Simulation summary

* amorphous 78.3SiO2·15.9BaO·5.8B2O3: r²SCAN+rVV10 (remark: a learned potential made the glass) harmonic heat capacity (100 K) 0.241 J/(g K), harmonic heat capacity (150 K) 0.355 J/(g K), harmonic heat capacity (200 K) 0.450 J/(g K), harmonic heat capacity (250 K) 0.531 J/(g K), harmonic heat capacity (300 K) 0.598 J/(g K), harmonic heat capacity (400 K) 0.703 J/(g K)
* amorphous Ge45Te55: r²SCAN+rVV10 (remark: a learned potential made the glass) harmonic heat capacity (100 K) 0.192 J/(g K), harmonic heat capacity (150 K) 0.217 J/(g K), harmonic heat capacity (200 K) 0.227 J/(g K), harmonic heat capacity (250 K) 0.232 J/(g K), harmonic heat capacity (300 K) 0.235 J/(g K), harmonic heat capacity (400 K) 0.238 J/(g K)
* amorphous Ga26Ge20Se54: r²SCAN+rVV10 (remark: a learned potential made the glass) harmonic heat capacity (100 K) 0.227 J/(g K), harmonic heat capacity (150 K) 0.274 J/(g K), harmonic heat capacity (200 K) 0.296 J/(g K), harmonic heat capacity (250 K) 0.308 J/(g K), harmonic heat capacity (300 K) 0.315 J/(g K), harmonic heat capacity (400 K) 0.322 J/(g K)
* amorphous Hf85Lu9Sr6 oxynitride with 50% N: r²SCAN+rVV10 (remark: a learned potential made the glass) harmonic heat capacity (500 K) 0.288 J/(g K), harmonic heat capacity (600 K) 0.297 J/(g K)
* amorphous Si39C61 (mass density 2.719 g cm⁻³): r²SCAN+rVV10 (remark: a learned potential made the glass) harmonic heat capacity (500 K) 1.06 J/(g K), harmonic heat capacity (600 K) 1.13 J/(g K)
* amorphous 59TiO2·41PbO: r²SCAN+rVV10 (remark: a learned potential made the glass) harmonic heat capacity (100 K) 0.172 J/(g K), harmonic heat capacity (150 K) 0.242 J/(g K), harmonic heat capacity (200 K) 0.296 J/(g K), harmonic heat capacity (250 K) 0.335 J/(g K), harmonic heat capacity (300 K) 0.363 J/(g K), harmonic heat capacity (400 K) 0.400 J/(g K)
* amorphous Si0.68Mg0.26B0.06O0.768N0.628: r²SCAN+rVV10 (remark: a learned potential made the glass) harmonic heat capacity (100 K) 0.234 J/(g K), harmonic heat capacity (150 K) 0.398 J/(g K), harmonic heat capacity (200 K) 0.540 J/(g K), harmonic heat capacity (250 K) 0.660 J/(g K), harmonic heat capacity (300 K) 0.759 J/(g K), harmonic heat capacity (400 K) 0.906 J/(g K)
* amorphous Ti53Zr47: r2SCAN meta-GGA (remark: a learned potential made the glass; some cells are partly ordered) harmonic heat capacity (500 K) 0.358 J/(g K), harmonic heat capacity (600 K) 0.361 J/(g K)